DFT results

Crystal & Case & Method & Remark & log10 of the bimolecular rate constant in cm³/(molecule·s) at 100 °C (high-pressure limit) & log10 of the bimolecular rate constant in cm³/(molecule·s) at 200 °C (high-pressure limit) & log10 of the bimolecular rate constant in cm³/(molecule·s) at 300 °C (high-pressure limit) & log10 of the bimolecular rate constant in cm³/(molecule·s) at 400 °C (high-pressure limit) \\
\hline
gas-phase Ir(acac)(CO)$_{2}$ + PH$_{3}$ → Ir(PH$_{2}$)(CO)$_{2}$ + Hacac & Hacac: acetylacetone (enol), acac: acetylacetonate & transition-state theory with Eckart tunneling on PW6B95-D3(BJ)//ωB97X-D3(BJ) & the same calculation in ωB97M-V missed its lab check on rates; in ωB97M-V at 300 °C it's limited by the products' separation, so only an upper bound & -26.1 & -22.0 & -19.4 & -18.0 \\
gas-phase abstraction Ru(CH3)Cp(CO)2 + O → Ru(CH2)Cp(CO)2 + OH & - & transition-state theory with Eckart tunneling on PBE0-D3(BJ)//ωB97X-D3(BJ) & not checked against measurements; one step's saddle wasn't found in DFT & -9.6 & -10.0 & -10.3 & -10.5 \\